Computed values

Compound, Symmetry, System, Theory, Remark, Result
clean AlN(10-10), -, "reaction N2H4(g) → N2H3* + H* (dissociative adsorption; N2H3 goes to the Al atom and H to the N atom) at two bonded surface atoms (bare Al and bare N), 1.23 nm² cell", r2SCAN+rVV10, -, N-Al bond length of the newly formed bond in the product 1.88 Å; H-N bond length of the newly formed bond in the product 1.02 Å
hydroxylated monoclinic HfO2(-111) with 2.3 terminal and 2.3 bridging OH/nm², -, "reaction O-H* + HfBr4 → O-HfBr3* + HBr (first ligand exchange), surface cell area 1.31 nm²", rev-vdW-DF2//r2SCAN+rVV10, not checked against measurements, "adsorption energy prior to reaction, negative for binding -2.22 eV"
amorphous SiO2 surface bearing 4.1 OH groups per nm², -, "reaction [C4H10O3P]* + Mo(CO)6 → [C4H10O3P]Mo(CO)5* + CO at a full inhibitor layer of butylphosphonic acid (bound by BuPO3H2 + OH* → PC4H10O3* + H2O; 3.4 per nm²), less one molecule per cell,, 1.45 nm² surface unit cell", rev-vdW-DF2//r2SCAN+rVV10, not checked against measurements; one patch of a glass that a learned potential made; the separated products may be too high; the slab has a lower form, ΔE_rxn (separated reactants → separated products) 0.20 eV
"Co_i in CDO (SiCOH), CH3/Si = 2/3", -, "q = +2, average of the lowest-energy sites of the cells", r²SCAN, this method missed its lab check; the glass is a bond-switching model, "d_min(Co–X), X = any neighbouring atom 2.03 Å"
bare Pt(111), -, "one impact of a neutral 6.8 eV Xe atom, incident at 45° from the normal, on a line that passes 1.08 Å from Pt at the top and 1.87 Å from Pt at the top, slab at 0 K", r2SCAN molecular dynamics, "one trajectory, not a mean", end-of-run kinetic energy of the non-escaping atoms at t = 393 fs 1.36 eV; final potential energy gain after 393 fs 0.91 eV; cumulative energy removed by heat-bath damping at the end of the run (t = 393 fs) 0.67 eV
gas-phase reaction BMe2(hfac) → BMe2 + hfac, -, hfac: hexafluoroacetylacetonato, a collision-limit estimate on r2SCAN-D4//PBE0-D3(BJ), not checked against measurements, log10 of the upper limit to the high-pressure-limit rate constant (s⁻¹) at 200 °C -36.4; log10 of the upper limit to the high-pressure-limit rate constant (s⁻¹) at 300 °C -26.3; log10 of the upper limit to the high-pressure-limit rate constant (s⁻¹) at 400 °C -19.2
amorphous In-Zn oxide (In:Zn = 1:1), -, "O atom (bonded to 1 In and 3 Zn; 2.96 Å from the defect) at an O vacancy holding one H (charge -1; as H on metal; the missing O was bonded to 1 In and 3 Zn; nearest metals Zn at 1.8 Å, Zn at 2.1 Å, In at 2.2 Å, Zn at 2.4 Å and Zn at 3.3 Å)", HSE06 on r2SCAN geometries, "such values missed their lab check; a learned potential made the glass; it may ionize in a larger cell; metals trap two of the electrons, and in HSE06 such forms are almost never as stable as charge +1", ¹⁷O C_Q 3.15 MHz
anatase-phase TiO2 with 1 Ti replaced by Sr and 2 O replaced by F in a cell of 8 formula units, -, "most stable configuration found, fully relaxed cell", LDA, the same calculation in r2SCAN+rVV10 missed its lab check; these methods wrongly put other TiO2 phases below rutile, energy with the rutile phase taken as zero -130.5 meV per formula unit
bare Ru(0001), -, "TiCl4 adsorbed on a full inhibitor layer of acetic acid (bound by AcOH → C2H3O2* + ½ H2; 7.6 per nm²), less one molecule per cell,, 1.57 nm² cell", rev-vdW-DF2//r2SCAN+rVV10, not checked against measurements, non-dissociative adsorption energy (negative if bound) -0.59 eV
Ru2Al3, I4/mmm, Ti-on-Ru substitution, PBEsol, not checked against measurements, "E_f − E_f,min for Ti sites, Ru-rich limit bounded by zero native defect formation energy 3.66 eV; E_f − E_f,min for Ti sites, Al-rich limit bounded by zero native defect formation energy 0.02 eV; E_f − E_f,min for Ti sites at mid-range chemical potentials 1.84 eV"
an O vacancy in amorphous In-Ga oxide (In:Ga = 3:1), -, 180-atom sample no. 3, HSE06, a learned potential made the glass; not checked against measurements, "effective long-range hopping barrier with the deepest site as energy zero, charge +2 1.33 eV"
amorphous Ta2O5 surface bearing 4.7 OH groups per nm², -, "reaction O-H* + Ru(EtCp)2 → O-Ru(EtCp)* + EtCpH (Ru(EtCp)2 = bis(ethylcyclopentadienyl)ruthenium) at a full inhibitor layer of trimethoxy(propyl)silane (bound by Si(nPr)(OMe)3 + H* → SiC5H13O2* + CH4O; 1.6 per nm²), 1.27 nm² surface unit cell", r2SCAN+rVV10, an unconfirmed saddle; one patch of a glass that a learned potential made; the slab has a lower form, "transition-state H–C distance (reacting atoms) 1.10 Å; transition-state Ru–O distance (reacting atoms) 2.85 Å; transition-state O–H distance (reacting atoms) 2.24 Å; shortest reacting Ru–C distance at the TS (of 5) 2.16 Å; transition-state Ru···C separation, maximum of 5 reacting pairs 2.55 Å"